Simulation summary

We ran DFT (PBE) on orthorhombic hafnium tantalum titanium silicide (HfTaTi2Si4) (Pmm2, no. 25) (under an applied pressure of 6 GPa) and found that its near-Fermi-level density of states (DOS, window half-width ≈ 0.2 eV) is 0.566 states/eV per atom.
We ran DFT (PBEsol) on hexagonal molybdenum monophosphide and found that its near-Fermi-level density of states (DOS, window half-width ≈ 0.2 eV) is 0.383 states/eV per atom and its avg. Fermi velocity v_F is 6.318 10⁵ m/s.
We ran DFT (PBE) on B2 ScRu (under an applied pressure of 8 GPa) and found that its near-Fermi-level density of states (DOS, window half-width ≈ 0.2 eV) is 0.877 states/eV per atom and its avg. Fermi velocity v_F is 5.335 10⁵ m/s.
When orthorhombic AgCuHg intermetallic (Imma, no. 74) is calculated with PW91, the near-Fermi-level density of states (DOS, window half-width ≈ 0.2 eV) is 0.307 states/eV per atom.
We ran DFT (PBEsol) on tetragonal La2PdZn intermetallic (P4/mmm, no. 123) and found that its near-Fermi-level density of states (DOS, window half-width ≈ 0.2 eV) is 0.971 states/eV per atom and its avg. Fermi velocity v_F is 3.806 10⁵ m/s.
When TiPtTe4 (P2/m) is calculated with DFT (PBE), the near-Fermi-level density of states (DOS, window half-width ≈ 0.2 eV) is 0.566 states/eV per atom.
We ran optB88-vdW on WTiO4 (I-4m2) (at 5 GPa) and found that its near-Fermi-level density of states (DOS, window half-width ≈ 0.2 eV) is 0.277 states/eV per atom.
When hexagonal niobium tungsten selenide (NbWSe4) (P-6m2, no. 187) is calculated with GFN1-xTB (tight binding), the near-Fermi-level density of states (DOS, window half-width ≈ 0.2 eV) is 0.778 states/eV per atom.